DFT results

- GdBrCl in R3m: r²SCAN+rVV10 fit to orders, Monte Carlo ordering temperature by the fit to orders 332 K
- CrO2 in Pmmn: r²SCAN+rVV10 fit to orders, Monte Carlo ordering temperature by the fit to orders 719 K